Crystal & Case & Functional & Remark & Result \\
\hline
AlCl3 adsorbed on fluorinated MgO(111), with 13.1 bridging F per nm² & adsorbed as the whole molecule, 1.09 per square nanometre & ωB97M-V//r2SCAN+rVV10 & not checked against measurements; counts from the monomer, though the vapour can be largely dimers & adsorption energy (negative if bound) -0.62 eV \\
the aqueous cleavage of the B-O bond of B(OH)2-OB(OH)2 (a cluster model of B2O3) by HF with H3O⁺ & 3 further explicit waters, etchant at 1 mol/L, its parts already together, associative path & LC-ωPBE-D3(BJ)/SMD//B3LYP-D4 & this method missed its lab check; the change with temperature is unreliable & log10 of the Eyring rate per bond in s⁻¹ (80 °C, 1 mol/L of preassociated etchant) 3.1 \\